1. bare germanium (001) wafer surface, 2×1 reconstructed, reaction SnH4(g) → SnH3* + H* (dissociative adsorption; SnH3 goes to the Ge atom and H to the Sn atom) at neighbouring atoms of two dimers in one row (bare Ge and bare Sn), A = 2.56 nm² per surface cell: transition-state theory on r²SCAN+rVV10 (remark: this method missed its lab check on barriers; a barrierless path may exist; a lower path may exist; may be too high, as neighbouring dimers tilt alike at a saddle) log10 of the reaction rate per free site in s⁻¹ from the gas at 1 Torr and 300 °C -0.1, log10 of the reaction rate per free site in s⁻¹ from the gas at 1 Torr and 400 °C 0.4, log10 of the reaction rate per free site in s⁻¹ from the gas at 1 Torr and 500 °C 0.7, log10 of the rate constant in s⁻¹ from the adsorbed state at 300 °C 5.7, log10 of the rate constant in s⁻¹ from the adsorbed state at 400 °C 6.7, log10 of the rate constant in s⁻¹ from the adsorbed state at 500 °C 7.5
2. theta-Al2O3 (C2/m), vacancy of O, on the O site with 3 Al neighbours at a mean 1.79 Å, net spin 1 μB at charge +1 and 0 μB at charge 0, in a metastable form at charge +1: HISS (remark: one charge is never the lowest (negative U); this method missed its lab check) (0/+) CTL above the VBM 3.48 eV, (0/+) CTL below the CBM 4.36 eV
3. H interstitial near the interface between HfO$_{2}$/SiO$_{2}$ and Si$_{0.75}$Ge$_{0.25}$(001) strained to Si, 1.4 Å into the amorphous SiO2 from interface 4, the lower (001) face of Si0.75Ge0.25 against SiO2, bonded to 1 Si at charge +1, bonded to 1 Si at charge -1: HSE06 (remark: one site in one model; its rebonding leaves an atom further out short of a bond) net spin moment, q = -1 0.00 μ_B, d(H–Si), shortest bond of the H atom, q = -1 1.497 Å, atomic charge of H in the intrinsic atomic orbital basis, charge state -1 -0.17 e
4. a-Si$_{3}$N$_{4}$ with 4.3 NH$_{2}$ sites/nm² and 4.3 NH sites/nm², band of the Si-N stretch of NH2 bonded to Si (mixed with the motion of the slab's own bonds; 6 modes per cell), in-plane cell area of 1.2 nm²: PBEsol (remark: not checked against measurements; one small patch, and a learned potential made the glass; rough, from few k-points) infrared intensity per cell, sum of the two in-plane polarizations 450 km/mol
5. a free-standing (010) film of 4 cation layers cut from polar orthorhombic (Pca21) HfO2, polar axis c, with 2 H2O taken up on each face per 26 Å² cell: HSE06 on r²SCAN+rVV10 geometries (remark: not checked against measurements; the bare film is only metastable; sensitive to the arrangement of H) change in ionization potential relative to the bare film (from the bulk VBM, averaged over both surfaces) -0.55 eV
6. clean MgO(100) slab, F atom (bonded to Cl) of intact adsorbed ClF3, surface coverage 0.71 nm⁻²: r²SCAN on r²SCAN+rVV10 geometries (remark: at best metastable, as a reacted form is lower) atoms-in-molecules (AIM) charge on F in the ground state -0.46 e
7. amorphous gallium zinc oxide with an atomic Ga:Zn ratio of 1:1, O atom (bonded to 3 Ga and 1 Zn; 3.84 Å from the defect) at an O vacancy (charge +2; the missing O was bonded to 2 Ga and 1 Zn; nearest metals Zn at 1.8 Å, Ga at 2.0 Å, Ga at 2.4 Å, Ga at 3.0 Å and Zn at 3.2 Å): r2SCAN (remark: such values missed their lab check; a learned potential made the glass; the sign means little, as η is near 1) ¹⁷O C_Q 2.41 MHz, electric-field-gradient (EFG) asymmetry η 0.92
8. amorphous In-Ga-Zn oxide (In:Ga:Zn = 4:1:1), O atom (bonded to 3 In; to 4 In without the defect; 2.91 Å from the defect) at interstitial H (charge -1; as H on metal; nearest metals In at 1.9 Å, In at 2.0 Å, In at 2.7 Å, In at 2.9 Å and In at 3.5 Å): HSE06 on r²SCAN geometries (remark: such values missed their lab check; a learned potential made the glass; usually not the lowest form at this charge) ¹⁷O C_Q 4.63 MHz
9. Ge (germanium) (Fd$\bar{3}$m, #227), Na on an interstitial site at the Shockley partial with a 90° angle between Burgers vector and dislocation line, Burgers vector 1/6⟨112⟩, line along ⟨110⟩, glide plane (111), core structure: glide set, with the double-period reconstruction, one defect per 16.1 Å of line: r2SCAN (remark: this method missed its lab check in Si) binding energy to the dislocation in charge state +1 (positive = attractive) 1.04 eV
10. bixbyite indium(III) oxide (Ia$\bar{3}$, #206), vanadium-on-In substitution, charge 0, spin 1, on the In site with 6 O at a mean 2.19 Å, about C2 symmetry, nucleus: In with 6 O at 2.18 to 2.22 Å, 3.8 Å from the atom with the most spin, mean of 2 alike: DD-PBE0 on HSE06 geometries (remark: the isotropic part lacks core polarization) A$_{iso}$(¹¹⁵In) 8.44 MHz, ¹¹⁵In dipolar hyperfine coupling T (A∥ = A$_{iso}$ + 2T) 0.47 MHz
11. CH2CHCCH adsorbed on Si/Ti-terminated Ti5Si3(0001): rev-vdW-DF2 (remark: the program warned about an electronic state) smallest bond length between C of the adsorbate and Si of the surface 1.94 Å, smallest bond length between C of the adsorbate and Ti of the surface 2.16 Å, d$_{max}$(C-H) within the adsorbate 1.10 Å, largest C-C bond length inside the adsorbate 1.46 Å
12. HfSiO$_{4}$ (hafnium silicate) (I4$_{1}$/amd, #141), Ni-on-Si substitution (NiSi): r2SCAN (remark: this charge state isn't settled) nearest-neighbour distance d$_{NN}$ of Ni (neighbour: O), charge 0 1.75 Å, off-center displacement of Ni (charge state 0) 0.00 Å
13. 4H-silicon carbide, C monovacancy next to a Sc-on-Si substitution (VC–ScSi), hk pair with h on the C sublattice and k on the Si sublattice, net magnetic moment 0 μB when the charge is -1 and 1 μB when it is -2: HISS (remark: the spin is unsure) offset ΔQ of the potential energy curve minima for charge states -1 and -2 1.37 amu^½ Å, largest atomic displacement between the -1 and -2 charge states 0.12 Å
14. MoOCl$_{4}$ adsorbed on a silicon-terminated Mo$_{3}$Si(110) slab precovered with 5.2 iodine atoms per nm², in-plane cell area 1.35 nm²: optB88-vdW//rev-vdW-DF2 (remark: the same calculation in rev-vdW-DF2 missed its lab check on clean surfaces) energy of adsorption (negative = exothermic) -2.46 eV
15. gas-phase reaction Nb(N(CH$_{3}$)$_{2}$)5 + Al(CH$_{3}$)$_{3}$ → Nb(N(CH$_{3}$)$_{2}$)4(CH$_{3}$) + Al(N(CH$_{3}$)$_{2}$)(CH$_{3}$)$_{2}$: PW6B95-D3(BJ)//ωB97X-D3(BJ) (remark: not checked against measurements) H(products) − H(reactants) at 298 K -5.2 kJ mol⁻¹
16. reaction Hf(N(CH3)2)3(NH2)* → Hf(N(CH3)2)3(NH)* + H* on Hf/N-terminated HfN(100): r²SCAN+rVV10//rev-vdW-DF2 (remark: the same calculation in rev-vdW-DF2 missed its lab check) activation energy (E$_{a}$) relative to the adsorbed reactant state 1.30 eV
17. baddeleyite (zirconium dioxide), Sr-on-Zr substitution (SrZr), overall spin moment 1 μB when the defect charge is -1, 0 μB when it is -2: r2SCAN (remark: one charge is never the lowest (negative U); from an extrapolated curve; such barriers missed their lab check, and real ones can be far lower) Marcus-theory energy barrier to electron capture, initial charge -1 1.36 eV
18. a-In–Ga–Zn–O with cation ratio In:Ga:Zn = 1:2:1, O atom (bonded to 2 In and 1 Ga; 2.56 Å from the defect) at an O vacancy holding one H (charge -1; as H on metal; the missing O was bonded to 2 In and 1 Ga; nearest metals Zn at 1.6 Å, Ga at 1.7 Å, In at 2.3 Å, In at 2.5 Å and In at 3.7 Å): LAK on r²SCAN geometries (remark: such values missed their lab check; a learned potential made the glass; metals trap two of the electrons, and in HSE06 such forms are almost never as stable as charge +1) ¹⁷O C_Q 5.99 MHz
19. *HCOOH → *CHOH + *O on (CH$_{3}$)$_{3}$CN*-precovered Mo(110), 1.7 (CH$_{3}$)$_{3}$CN* nm⁻², in-plane cell area 1.75 nm²: optB88-vdW//rev-vdW-DF2 (remark: not checked against measurements) energy change of the surface reaction, each species adsorbed on its own -1.17 eV
20. A-type lanthana, F-on-O substitution next to an Al-on-La substitution (FO–AlLa), charge +1, on the O site with 6 La at 2.73 Å, atom: Al with 4 O at 1.80 to 1.81 Å, part of the defect: r²SCAN ΔSCF (remark: such values missed their lab check, which had only other elements) Al 2p core-level binding energy shift relative to substitutional Al on the La site in charge state 0 0.08 eV, Al 2p BE shift due to initial-state effects, relative to the Al-on-La defect at q = 0 0.08 eV, final-state screening term in ΔE$_{B}$(Al 2p) relative to Al_La(q = 0) 0.00 eV
21. the gas-phase protolysis MoCp2Cl2 + HCl → MoCpCl3 + CpH: r²SCAN-D4//ωB97X-D3(BJ) (remark: the same calculation in ωB97M-V missed its lab check on activation energies; part of the path wasn't followed, so the barrier may be higher) H(TS) − H(separated reactants) at 298 K on the triplet (S = 1) surface 86.0 kJ mol⁻¹
22. a-In–Ga–Zn–O with cation ratio In:Ga:Zn = 5:1:6, Zn atom (bonded to 4 O; 3.77 Å from the defect) at an O vacancy holding one H (charge +1; as H on metal; the missing O was bonded to 2 In and 1 Ga; nearest metals Ga at 1.8 Å, In at 2.5 Å, In at 2.5 Å, Zn at 3.2 Å and In at 3.6 Å): r2SCAN (remark: such values missed their lab check; a learned potential made the glass) nuclear quadrupole coupling constant C_Q of ⁶⁷Zn -20.9 MHz, electric-field-gradient (EFG) asymmetry η 0.40
23. a-In–Ga–Zn–O with cation ratio In:Ga:Zn = 2:1:1, O atom (bonded to 2 In and 1 Ga; 2.84 Å from the defect) at an O vacancy with one H 2.1 Å away (charge -1; as H on metal; the missing O was bonded to 2 In and 1 Ga; the metals nearest to the vacant site are Ga at 1.5 Å, In at 1.7 Å, In at 2.3 Å, Ga at 3.8 Å and In at 3.9 Å): HSE06 on r²SCAN geometries (remark: such values missed their lab check; a learned potential made the glass; metals trap two of the electrons, and in HSE06 such forms are almost never as stable as charge +1) ¹⁷O C_Q 5.84 MHz
24. reaction AlH3(N(CH3)3)* → AlH2(N(CH3)3)* + H* on Al-terminated Al3Ti(110) precovered with 15.0 F per nm², in-plane cell area 1.4 nm²: harmonic transition-state theory on RPBE//rev-vdW-DF2 (remark: the surface itself rearranges; the layer rearranges into a lower form than its reference; an adsorbed state may be short-lived; it may split as it lands; the layer has a lower arrangement that the search missed; the barrier may be far too high, as the path may not begin at the reactant's lowest pose; counts from the reactant's rearranged layer; the top may be too high, as its layer is in a higher form than the reactant's; may include a further rebuilding of the surface; may be too fast, as any rise to the separated fragments isn't counted) log10(k$_{f}$/s⁻¹) at 200 °C -4.1, log10(k$_{f}$/s⁻¹) at 300 °C -1.4, log10(k$_{f}$/s⁻¹) at 400 °C 0.5